Computed values

| formula | system | theory | remark | result |
|---|---|---|---|---|
| InGaZnO4 (amorphous, quench rate = 270 K/ps) | Ga atom (bonded to 4 O at 1.83 to 1.90 Å), non-defective cell, melt-quench realization 1 | r²SCAN | such values missed their lab check; a learned potential made the glass | gallium-71 quadrupolar coupling C_Q 30.3 MHz; ηQ 0.37 |
| amorphous Ga2O3 | Ga atom (bonded to 4 O; to 5 O without the defect; 3.89 Å from the defect) at interstitial H (charge -1; as H on metal; nearest metals Ga at 1.6 Å, Ga at 2.3 Å, Ga at 2.6 Å, Ga at 2.7 Å and Ga at 3.1 Å) | HSE06 on r2SCAN geometries | such values missed their lab check; a learned potential made the glass; usually not the lowest form at this charge; includes a lasting rearrangement of the glass | gallium-71 quadrupolar coupling C_Q -17.8 MHz |
| amorphous In-Ga mixed oxide with a molar In-to-Ga ratio of 1:5 | Ga atom (bonded to 4 O; 3.73 Å from the defect) at an O vacancy holding one H (charge +1; as H on metal; the missing O was bonded to 3 Ga; nearest metals Ga at 1.8 Å, Ga at 1.8 Å, Ga at 2.2 Å, Ga at 3.5 Å and Ga at 3.9 Å) | LAK on r2SCAN geometries | such values missed their lab check; a learned potential made the glass | gallium-71 quadrupolar coupling C_Q 15.0 MHz |
| a-InGaZnO (In:Ga:Zn = 2:1:1) | Ga atom (bonded to 4 O; to 5 O without the defect; 3.24 Å from the defect) at interstitial H (charge -1; as H on metal; nearest metals In at 1.8 Å, Zn at 1.9 Å, Zn at 1.9 Å, Zn at 2.3 Å and Ga at 3.2 Å) | r²SCAN | such values missed their lab check; a learned potential made the glass; usually not the lowest form at this charge | gallium-71 quadrupolar coupling C_Q 15.1 MHz; ηQ 0.38 |